PBEsol on HSE06 geometries predicts that a W–Mg defect pair (WHf–MgHf) in monoclinic HfO<sub>2</sub> (charge -2, spin 1, about C1 symmetry, nucleus: W with 7 O at 1.96 to 2.22 Å, part of the defect and with the most spin) (remark: transition-metal guests' couplings missed their lab check; much of the isotropic part may be the PAW potential's error; the PAW potential made test molecules' isotropic parts too large; the orbital term is left out, and may be large; the isotropic part lacks core polarization) has a ¹⁸³W isotropic hyperfine coupling constant of -106 MHz.
PBEsol on HSE06 geometries predicts that Ga on Hf's site next to W on Hf's site in HfZrO4 in Pc (polar orthorhombic phase, Hf and Zr in alternate (001) planes, charge 0, spin 1/2, about C1 symmetry, nucleus: W with 7 O at 1.89 to 2.28 Å, part of the defect and with the most spin) (remark: transition-metal guests' couplings missed their lab check; much of the isotropic part may be the PAW potential's error; the PAW potential made test molecules' isotropic parts too large; the orbital term is left out, and may be large; the isotropic part lacks core polarization) has a ¹⁸³W isotropic hyperfine coupling constant of -111 MHz.